First-principles data

SnSSe (space group P63mc) by LDA => volume 23.3 Å³ per atom
PtNiCo2La2 (space group Pmma), Pmma ordered phase, 0% dissimilar pairs by PBEsol => density of states within about 0.4 eV of the Fermi level 0.867 states/eV per atom, spin polarisation near the Fermi level -17.94 %, largest spin moment on one atom 0.613 μB
In3Sc4N7 (space group I4/mmm), pressure: 12 GPa by WC => volume 11.2 Å³ per atom
SnCu2Hf2SiAs2 (space group P-4m2) by PET-OMat-S (machine-learned potential) (remark: without LO-TO splitting) => top optical phonon 293 cm⁻¹
C5H3Cl2HgI2As (space group C2/c) by MACE-MPA-0+D3(BJ) (machine-learned potential) => lowest optical phonon at the zone centre (negative if imaginary) 12.67 cm⁻¹
ZnAl5 (space group Cmmm) by PBEsol => lowest optical phonon at the zone centre (negative if imaginary) 106.6 cm⁻¹
NiPtIr2 (space group P4/mmm) by PBEsol+DMFT => largest lasting moment of a d shell in the paramagnet 0.131 μB, largest instantaneous moment of a d shell 1.082 μB, mass enhancement of the quasiparticles 1.122
R-Nb2O5 (space group C2/m), +1.5% biaxial strain in the (100) plane by AM05 => mean electron mass 0.70 electron masses [experiment: unstrained Nb2O5 (phase not stated): electron mass 3 m_e (density-of-states)]
Y4SbTe3S (space group Cm) by SevenNet-l3i5 (machine-learned potential) => energy of formation -1.49 eV per atom
C3H3BrN2O3 (space group P21/m), (001)-plane biaxial strain: +1% by LDA (remark: doubtful) => mean electron mass 5.46 electron masses
ZrTaSe2 (space group P63/mmc) by HSE06 => volume 21.5 Å³ per atom
Ti3Nb2ZrGe2Si (space group Amm2) by r²SCAN => volume 16.8 Å³ per atom
C16H4Cl4P4 (space group P-1) by HSE06+D3(BJ) => calculated band gap 1.79 eV
Ti2TaHfO8 (space group C2/m) by PBEsol => density of states within about 0.4 eV of the Fermi level 0.453 states/eV per atom, spin polarisation near the Fermi level 42.23 %, largest spin moment on one atom 0.356 μB
PbBa2Br3I3 (space group P3) by PBEsol => energy of formation -1.79 eV per atom
BiCoTa3 (space group P21/m) by PBEsol => energy of formation 0.13 eV per atom
SnNiRu2 (space group P4/mmm) by PBEsol => elastic Debye temperature 425.3 K
Ge5S2Se3 (space group I4/mmm) by HSE06 => calculated band gap 0.15 eV
CdZnZr4O (space group P-1) by HSE06 => density of states within about 0.4 eV of the Fermi level 0.567 states/eV per atom
Al5Co2Ta (space group I4/mmm) by PET-OMat-S (machine-learned potential) => shear modulus (Hill average) 93.36 GPa, Young's modulus (Hill average) 229.4 GPa, elastic constant C11 259.1 GPa, elastic constant C12 81.44 GPa, elastic constant C13 91.82 GPa, elastic constant C33 220.2 GPa
AcLi3As2 (space group P-3m1) by HSE12 => mean electron mass 0.31 electron masses
Ge5SiC4 (space group Cm) by PET-MAD-S 1.6 (machine-learned potential) => energy of formation 0.68 eV per atom
μ-Nb6Co7 (space group R-3m), +2% uniaxial strain along [0001], other dimensions held by PET-OMat-S (machine-learned potential) => energy relative to the unstrained cell 5.419 meV/atom, uniaxial stress, positive in tension 6.168 GPa
GaPd2Mn (space group Fm-3m) by LDA => density of states within about 0.2 eV of the Fermi level 0.517 states/eV per atom, mean Fermi velocity 5.602 10⁵ m/s, spin polarisation near the Fermi level -23.77 %, largest spin moment on one atom 3.529 μB